First-principles data

rVV10 predicts that HfPtS4 in C2/m has a V/N of 21.1 Å^3/atom.

PET-MAD-S 1.6 (machine-learned potential) predicts that Zr₃WIn₂C₂ in P3m1 has a V/N of 17.3 Å^3/atom.